First-principles data

Au<sub>3</sub>AgSn<sub>3</sub> in #8, on the lattice of Ni3AgSn3 by AM05 => electronic density of states near the Fermi level (within about 0.2 eV) 0.279 states/eV per atom
MoPt2Co in Cmcm by AM05 => electronic density of states near the Fermi level (within about 0.2 eV) 1.068 states/eV per atom, spin polarization near E<sub>F</sub> -25.73 %, maximum local spin moment 0.514 μB